Ba2IrNiZn6 in R-3m, +1% axial strain in the [1-100] direction by DFT (r2SCAN) -> density of states within about 0.2 eV of the Fermi level 0.279 states/eV per atom, energy relative to the unstrained cell 0.272 meV/atom, uniaxial stress, positive in tension 0.449 GPa
NiPdPt2Sc4 in R-3m by PET-OMat-S (machine-learned potential) -> lowest optical phonon at the zone centre (negative if imaginary) 41.04 cm⁻¹
Ag2AlGaSe4 in I-4, under biaxial strain of -1.6% in the (001) plane by HSE06@PBE -> calculated band gap 1.8 eV
Hf3N8Sc3W in R-3m by MACE-MPA-0 (machine-learned potential) -> formation energy -1.6 eV/atom
AsMnMo in P4/nmm, +3% axial strain along [100] at fixed cross-section by EV93 -> density of states within about 0.4 eV of the Fermi level 0.658 states/eV per atom, largest spin moment on one atom 3.316 μB
O8Sr3V2 in C2/m, with the lattice vectors of Ca3V2O8 by DFT (r2SCAN) -> electron effective mass 2.08 m_e
Ti5Mo4Fe in P4/mmm by DFT (PBEsol) -> formation energy -0.1 eV/atom
AgLa2Mg4Pt in Amm2 by AM05 -> formation energy -0.4 eV/atom
AlGaTe2 in P4/nmm, -1.5% biaxial strain in the (001) plane, other dimensions held by DFT (PBEsol) (remark: doubtful: the k-mesh, or the interpolation on it, may be too coarse) -> density of states within about 0.2 eV of the Fermi level 0.423 states/eV per atom
beta-O5V2 by r2SCAN+D3(BJ) -> shortest distance from V to its first shell of neighbours 1.575 Å, longest distance from V to its first shell of neighbours 1.862 Å
Cu9Se8 in Fm-3m by DFT (PBEsol) -> density of states within about 0.4 eV of the Fermi level 0.762 states/eV per atom
Na3O4Ta in I-42m by hybrid DFT (HSE06) (remark: doubtful) -> hole mass (harmonic mean over directions) 6.956 m_e
Ga4PAs3 in Amm2 by PET-OMAD-S+D3(BJ) (machine-learned potential) -> formation energy -0.3 eV/atom
Sc3Cu4 in I4/mmm, +1.6% biaxial strain in the (001) plane by HISS -> calculated band gap 0.0 eV
Al2LaLi3 in P6/mmm by hybrid DFT (HSE06) (remark: without LO-TO splitting) -> highest zone-center phonon 451 cm-1
ScRh4In3 in R-3m by DFT (r2SCAN) -> elastic constant C33 297.0 GPa, elastic constant C44 50.88 GPa, Poisson's ratio (Hill average) 0.341, longitudinal speed of sound in a polycrystal 4.943 km/s, transverse speed of sound in a polycrystal 2.430 km/s, elastic Debye temperature 319.8 K